Simulation summary

When the dissociation of adsorbed CH3CH2OH into adsorbed CH3CH2O and H on Ir(111) is calculated with rev-vdW-DF2 (remark: not checked against measurements), the reaction energy (each species adsorbed separately) is 0.10 eV.
When an N atom (in C9H17N2Zr; bonded to 2 C and Zr; N-C 1.44 to 1.45 Å, N-Zr 2.05 Å) of reacted ZrCp(NMe2)3 (split into C9H17N2Zr (on O) and C2H6N (on Si)) on dried amorphous SiO2 substrate with exposed, strained silicon sites and 1.4 × 10¹⁴ free OH groups per cm² (areal coverage of 0.69 per square nanometer) is calculated with r2SCAN+rVV10 (remark: one small patch, and a learned potential made the glass; the surface is metastable, as it has a lower form; other products may be lower), the height above the adsorbate-free surface's top heavy atom is 1.8 Å.
We ran LAK on r2SCAN geometries on an In atom (bonded to 6 O; 2.03 Å from the defect) at an O vacancy (charge +2; the missing O was bonded to 3 In and 1 Ga; nearest metals In at 2.0 Å, In at 2.2 Å, Ga at 2.8 Å, In at 2.8 Å and In at 3.5 Å) in InGaZnO4 quenched into the amorphous state at 270 K ps⁻¹ (remark: such values missed their lab check, which had only other elements; a learned potential made the glass; the structure isn't a minimum in HSE06; includes a lasting rearrangement of the glass) and found that its quadrupole coupling C_Q of ¹¹⁵In is -136 MHz.
When *CH3CH → *CH3C + *H on the Co/Si-terminated CoSi2(110) facet is calculated with optB88-vdW//rev-vdW-DF2 (remark: not checked against measurements), the reaction energy (each species adsorbed separately) is 0.47 eV.
We ran r2SCAN+rVV10 on initially bare diamond(100), with symmetric dimers (2×1), after adsorbing 23.7 H per nm² (1.01 nm² cell) (remark: a rebuilt layer, which a real surface needn't reach; from a provisional projection; r2SCAN+rVV10's magnetism here may be an artefact) and found that its mean H-C ICOHP (added H bonded to 1 C) is -8.76 eV and its mean H-C bond order ICOBI (added H bonded to 1 C) is 0.92.
We ran rev-vdW-DF2 with HSE06 band edges on the point defect Y_Si in beta-silicon nitride (space group P6_3/m) (chemical potentials referenced to the elemental phases) (remark: not converged with the cell's size; not checked against measurements) and found that its formation energy with Fermi level in mid gap is 1.80 eV and its most stable charge with Fermi level in mid gap is -1 e.
When a single Ni adatom on θ-TaN(0001), with a full layer of NH in the places of the next N (unreacted adsorbed state) is calculated with RPBE (remark: the same calculation in r2SCAN+rVV10 missed its lab check; an idealized termination), the binding energy against the free atom (positive if bound) is 1.73 eV.
When the reaction Si(nPr)(OMe)3 → Si(nPr)(OMe)2* + OMe* (Si(nPr)(OMe)3 = trimethoxy(propyl)silane) on bare Pt(111) (1.07 nm² cell) is calculated with r2SCAN+rVV10 (remark: this method missed its lab check on barriers; its electronic state is in doubt), the activation barrier (from the adsorbed state) is 0.72 eV and the transition-state energy (relative to the separated reactants) is -0.77 eV.